As measured, unstrained GaSb (F-43m) has a band gap of 0.68 eV (300 K). r2SCAN gives GaSb (-2.4% (001) biaxial strain) (remark: doubtful) a calculated energy band gap of 0.50 eV.